Simulation summary

crystal; symmetry; system; method; remark; result
FeP4; -; (110)-cut slab, about 9 Å thick, with As for the outermost P; DFT-r2SCAN; -; electron affinity 4.33 eV
rhombohedral CdAl4As4Se; R3m; (11-20) facet, 8.1 Å film; DFT-r2SCAN; -; ionization potential 5.72 eV
monoclinic ordered In0.5Ga0.5As0.5Sb0.5; Cm; (0 1 0) facet, 6.5 Å film; DFT-HSE06; -; calculated smallest direct gap 1.066 eV
triclinic InGa6AsSb6; P1; neutral Ga vacancy (site 3 of 6), 42-atom cell; DFT-r2SCAN; -; "mean outward shift of the defect site's first shell of neighbours -0.259 Å; largest shift of a host atom 0.309 Å"
orthorhombic CaYCu2Ga4; Amm2; (1 1 0) facet, 8.9 Å film; r2SCAN+D3(BJ)-ATM; -; surface energy 1.50 J/m²
Nb2CN; Cmc21; B substituting for N, 1 in 8; DFT-HSE06; -; substitution energy 3.66 eV
TiV2Se6; -; substitutional Bi impurity at the vanadium site in a sheet, 1 in 6; DFT-r2SCAN; doubtful; work function 5.34 eV
monoclinic Ta3TiC3Si; Cm; (0 1 0) facet, 7.6 Å film; DFT-PBEsol; -; work function 3.82 eV
LiAgAl2Se4; I-4; Pb substituting for Al (site 2 of 2), 1 in 8; DFT-HSE06; doubtful: a missing or small moment may come from starting with too little spin, or none; "calculated widest gap near the Fermi level 1.719 eV; calculated gap between filled and empty levels 0.000 eV"
orthorhombic LaAuS2; Pmma; (0 0 1) facet, 5.8 Å film; HISS; -; calculated band gap 2.14 eV
YRhPtSi2; I-4m2; neutral Rh interstitial, 25-atom cell; DFT-PBEsol; -; density of states within about 0.4 eV of the Fermi level 0.455 states/eV per atom
triclinic ordered TiTa0.5Nb1.5; P-1; (1 0 0) facet, 10.4 Å film; DFT-PBEsol; -; surface energy 2.53 J/m²
monoclinic AgIn2Te3I; Cm; (0 1 0) facet, 11.1 Å film; DFT-HSE06; -; electron affinity 4.13 eV
monoclinic Mg2CdO3; Cc; neutral H interstitial defect, 36-atom cell, from the pure elements; DFT (LDA); doubtful: it includes the strain energy of another functional's geometry; formation energy 0.49 eV
cubic In2Ge2O7; Fd-3m; substitutional Ga impurity at the Ge site, 1 in 8; DFT-r2SCAN; -; "net spin moment of the cell 1 μB; largest spin moment on one atom 0.075 μB"
hexagonal LaNiBi; P6_3/mmc; -; DFT-r2SCAN; -; density of states within about 0.4 eV of the Fermi level 0.480 states/eV per atom